| formula | symmetry | case | theory | remark | result |
|---|---|---|---|---|---|
| a-InGaZnO (In:Ga:Zn = 1:4:1) | - | Zn atom (bonded to 4 O; 3.35 Å from the defect) at interstitial H (charge -1; as a hydroxyl; nearest metals Ga at 2.4 Å, In at 2.4 Å, Ga at 2.6 Å, Ga at 2.7 Å and Ga at 3.3 Å) | DFT (r2SCAN) | not checked against measurements; a learned potential made the glass; metals trap two of the electrons, and in HSE06 such forms are almost never as stable as charge +1; includes a lasting rearrangement of the glass; without the cell's charged background, about 0.2 eV higher per unit of positive charge; with the core hole its sign may differ | ΔEB(Zn 1s, initial state) with respect to the pristine-film Zn average -0.23 eV; Zn 1s binding energy shift without final-state effects, relative to the same atom in the absence of the defect 0.09 eV |
| cyclo[CCHCH(O)CHCH](ads) + O(ads) → cyclo[CCCH(O)CHCH](ads) + OH(ads) on Mo(321) | - | - | rev-vdW-DF2 | not checked against measurements | reaction energy relative to isolated adsorbed species, without coadsorbate interactions -0.02 eV |
| CF4 adsorbate on Rh(111) | - | - | detailed balance with unit sticking on optB88-vdW//rev-vdW-DF2 | the same calculation in rev-vdW-DF2 missed its lab check on binding energies | log10 of the desorption rate constant in s⁻¹ at 200 °C 12.6; log10 of the desorption rate constant in s⁻¹ at 300 °C 12.8; log10 of the desorption rate constant in s⁻¹ at 400 °C 13.0 |
| aminated monoclinic HfO2(001), with 3.8 bridging NH2 and 3.8 bridging OH per nm² | - | band of the wag of NH2 bonded to two Hf (mixed with the twist of NH2 bonded to two Hf; 4 modes per cell), 1.1 nm² cell | r2SCAN+rVV10 | such values missed their lab check in r2SCAN+rVV10 | harmonic band position averaged over modes with intensities as weights 720 cm^-1; harmonic vibrational frequency upon H-to-D isotopic substitution 557 cm^-1 |
| reaction Ir(C2H4)(Cp)* → Ir(Cp)* + C2H4* on Ir(211) | - | - | harmonic transition-state theory on rev-vdW-DF2 | this method missed its lab check on barriers | log10 of the forward rate coefficient in s⁻¹ at 200 °C 11.1; log10 of the forward rate coefficient in s⁻¹ at 300 °C 11.5; log10 of the forward rate coefficient in s⁻¹ at 400 °C 11.9; log10 of the reverse rate coefficient in s⁻¹ per surface site at 300 °C, for unit coverages of the reacting species 2.4 |
| a-InGaZnO (In:Ga:Zn = 1:1:4) | - | Zn atom (neighbours O at 1.93, 1.96 and 2.02 Å; nearest metal Zn at 2.99 Å; 2.16 Å from the defect) at an O vacancy (charge +1; the missing O was bonded to 1 In, 1 Ga and 2 Zn; nearest metals Ga at 1.8 Å, Zn at 2.2 Å, In at 2.5 Å, Zn at 2.6 Å and Zn at 3.2 Å) | LAK on r2SCAN geometries | not checked against measurements; a learned potential made the glass; the isotropic part lacks core polarization; this form is never the stable one in HSE06 | ⁶⁷Zn isotropic hf coupling 85.0 MHz; principal ⁶⁷Zn HFCC (smallest in magnitude) 79.0 MHz; ⁶⁷Zn hyperfine coupling Ayy (intermediate-magnitude principal value) 80.0 MHz; principal ⁶⁷Zn hyperfine coupling constant of largest magnitude 94.0 MHz |
| Bi2Pd3S2 | I2_13 | structure optimized with r2SCAN | HSE06 + Boltzmann transport with a constant mean free path | the same calculation in r2SCAN missed its lab check | low-field Hall coefficient R0 at T = 295 K 4.55 ×10⁻¹⁰ m³/C |
| oxygen interstitial defect in a-In-Zn-O, In/Zn = 1/1 | - | at a site where it rests at charge 0 as a peroxide ion, with O bonded to Zn at 2.16 Å, In at 2.18 Å, In at 2.30 Å, and O bonded to Zn at 2.16 Å, In at 2.16 Å, In at 2.39 Å | DD-PBE0 | a learned potential made the glass; not checked against measurements, and a related check on crystals missed; a single hole may be bound too weakly; one site in one model; a lower form of another sort isn't counted | E_CBM - E(0/1-) 0.40 eV; E_CBM - E(1-/2-) 1.58 eV; E(0/1-) - E_VBM 2.33 eV; E(1-/2-) - E_VBM 1.16 eV |
| α-cristobalite SiO2(101) with 4.9 single silanols per nm² | - | C atom (in C12H29HfN3; bonded to 3 H and C; one of 6 alike) of the adsorbed product of the step O-Hf(NEt2)3* + H → O-Hf(NEt2)2(NEtCHMe)* + H2 (earlier: Hf(NEt2)4 binds at O-H and loses NEt2 as HNEt2), coverage 0.61 per nm² | r2SCAN on r2SCAN+rVV10 geometries | the product may have lower forms | ground-state Bader charge of C -0.03 e; Bader charge on core-ionised C, counting the hole's positive charge -1.13 e; ΔN_Bader of the adsorbate (core-hole state minus ground state, overestimates charge transfer) 0.07; difference between the highest and lowest initial-state C 1s shifts of like atoms 0.46 eV |
| electron-impact ion-pair formation from gas-phase PHCl2 giving PHCl⁺ and Cl⁻ | - | - | ωB97M-V//ωB97X-D3(BJ) | not checked against measurements | thermochemical onset at 0 K 8.76 eV |
| H-containing amorphous SiBCN (8 at.% H, simulated as Si28B24N54C8H10) | - | reaction Si-N + H2O → Si-OH + H-N of one molecule with one Si-N bond, one representative reaction site, r(Si–N) = 1.72 Å, first shell of attacked Si: 3 N + 1 C, of leaving N: 1 B + 2 Si, at 108° and 117° from the N–Si bond | PBE0-D3(BJ) on r2SCAN+rVV10 geometries | barely checked against measurements; the glass is a bond-switching model; other bonds change too; this glass's gap and easiest reactions may be those of defects; probably about 0.2 eV too low, to judge by coupled cluster on molecules; the attacked bond doesn't fully break | energy of the activated complex relative to the free gas and the bare glass 3.14 eV |
| non-crystalline Si3N4 with 4.3 surface NH2 and 4.3 surface NH per square nanometer | - | reaction Mo(NtBu)2(NMe2)2 → MoC12H30N4* (in which the surface's N-Si bond parts; Mo(NtBu)2(NMe2)2 = bis(tert-butylimido)bis(dimethylamido)molybdenum), A = 2.33 nm² per cell | HSE06-D3(BJ)//r2SCAN+rVV10 | r2SCAN+rVV10 missed its lab check on barriers; its edge-sharing tetrahedra may be unusually reactive; one patch of a glass that a learned potential made; the slab has a lower form | reaction barrier from the adsorbed state 1.31 eV; ETS relative to the separated reactants 0.10 eV |
| structurally distorted (100)-oriented cubic TaN with a bare surface | - | surface Ta atom (bonded to 5 N, and to Cl of the adsorbate; 0.6 Å below the adsorbate-free surface's top heavy atom; one of 4 alike) beside intact adsorbed HfCl4, surface coverage 0.65 nm⁻² | r2SCAN ΔSCF on r2SCAN+rVV10 geometries | its lab check passed, but had no case like this; the thin slab distorts; the surface is metastable, as it has a lower form; the slab is probably too thin, so it may be 0.4 eV off; its calibration, in a metal, may not carry over | Fermi-referenced Ta 4f7/2 XPS binding energy calibrated to a single measured peak 23.81 eV |
| gas-phase dissociative electron attachment e⁻ + GaMe2(nPr) → GaMe2⁻ + nPr | - | - | ωB97M-V//ωB97X-D3(BJ) | not checked against measurements | thermochemical onset at 0 K 2.07 eV |
| 4H-SiC | P6_3mc | Li replacing C (Li_C), site 2a, first coordination shell 4 × Si, average site–Si distance 1.89 Å | r2SCAN with HSE06 band edges | an unsure finite-size correction; the host's gap may be too narrow | E(3+/2+) - E_VBM 1.34 eV; E_CBM - E(3+/2+) 1.80 eV |
| oxygen interstitial defect in a-In-Ga-O, In/Ga = 1/5 | - | at a site where it rests at charge 0 as a peroxide ion, with O bonded to Ga at 1.88 Å, In at 2.13 Å, and O bonded to Ga at 1.96 Å, Ga at 1.98 Å, Fermi level at the conduction band minimum, against ½O2 | HSE06 (relaxed in HSE06) | a learned potential made the glass; not checked against measurements, and a related check on crystals missed; one site in one model | formation energy in charge state 0 0.97 eV; formation energy in charge state -1 -0.22 eV; formation energy in charge state -2 -1.68 eV |